{"compound": "gas-phase dipolar dissociation e⁻ + BH2(NH3) → BH2⁻ + NH3⁺ + e⁻", "method": "B2GP-PLYP-D3(BJ)//ωB97X-D3(BJ)", "remark": "not checked against measurements; a ground state's spin is unsure", "thermochemical threshold energy at 0 K [eV]": 11.14}
{"compound": "the gas-phase dissociative ionization e⁻ + SeO2F2 → SeO2F + F⁺ + 2 e⁻", "method": "B2GP-PLYP-D3(BJ)//ωB97X-D3(BJ)", "remark": "not checked against measurements", "thermochemical threshold energy at 0 K [eV]": 20.68}
{"compound": "the gas-phase dissociative electron attachment e⁻ + Sn(SH)4 → Sn(SH)3⁻ + SH", "method": "PBE0-D3(BJ)//ωB97X-D3(BJ)", "remark": "not checked against measurements", "thermochemical threshold energy at 0 K [eV]": -0.21}
{"compound": "appearance of V⁺ from gas-phase VO under electron impact (co-products: O + 2 e⁻)", "method": "r²SCAN-D4//ωB97X-D3(BJ)", "remark": "not checked against measurements", "thermochemical threshold energy at 0 K [eV]": 13.50}
{"compound": "dissociative attachment of a free electron to CoI(CO) (gas phase, products Co(CO)⁻ and I)", "method": "PBE0-D3(BJ)//ωB97X-D3(BJ)", "remark": "not checked against measurements", "thermochemical threshold energy at 0 K [eV]": 2.79}
{"compound": "gas-phase dissociative ionization e⁻ + Ga(NHMe) → Ga⁺ + NHMe + 2 e⁻", "method": "r²SCAN-D4//ωB97X-D3(BJ)", "remark": "not checked against measurements", "thermochemical threshold energy at 0 K [eV]": 9.37}
{"compound": "electron-impact cracking of TaCl4I gas to TaCl3I⁺ + Cl + 2e⁻", "method": "B2GP-PLYP-D3(BJ)//ωB97X-D3(BJ)", "remark": "not checked against measurements", "thermochemical threshold energy at 0 K [eV]": 10.53}
{"compound": "dissociation of an isolated WO2(OH)2 molecule into WO(OH)2 and O⁻ upon capture of a free electron", "method": "CCSD(T)//ωB97X-D3(BJ)", "remark": "not checked against measurements", "thermochemical threshold energy at 0 K [eV]": 5.59}
{"compound": "gas-phase dissociative electron attachment e⁻ + La(iPrCp)3 → La(iPrCp)2 + iPrCp⁻", "method": "r²SCAN-D4//ωB97X-D3(BJ)", "remark": "not checked against measurements", "thermochemical threshold energy at 0 K [eV]": 2.38}
{"compound": "gas-phase dissociative ionization e⁻ + SnMe2(OMe) → SnMe2 + OCH3⁺ (rearranged) + 2 e⁻", "method": "r²SCAN-D4//ωB97X-D3(BJ)", "remark": "not checked against measurements", "thermochemical threshold energy at 0 K [eV]": 9.69}
{"compound": "gas-phase dissociative ionization e⁻ + ZnMe(NC4H8) → Zn(NC4H8)⁺ + CH3 + 2 e⁻", "system": "ligand: pyrrolidino", "method": "B2GP-PLYP-D3(BJ)//ωB97X-D3(BJ)", "remark": "not checked against measurements", "thermochemical threshold energy at 0 K [eV]": 10.17}
{"compound": "gas-phase ion-pair formation e⁻ + SiMe(SiH3) → Si(SiH3)⁺ + CH3⁻ + e⁻", "method": "CCSD(T)//ωB97X-D3(BJ)", "remark": "not checked against measurements", "thermochemical threshold energy at 0 K [eV]": 10.62}